First-principles data

[ωB97X-D3(BJ)] gas-phase reaction of the precursor Rh(hfac)(CO) with the co-reactant CH4, giving RhH(hfac)(CH3)(CO) by oxidative addition, hfac: hexafluoroacetylacetonate: Hirshfeld atomic charge on rhodium in reactant 1 = 0.31 e, R_C–H (reacting bond in reactant 2) = 1.10 Å, C–H Mayer bond order in the second reactant (reacting bond) = 1.00, Hirshfeld partial charge on the C atom of the second reactant = -0.17 e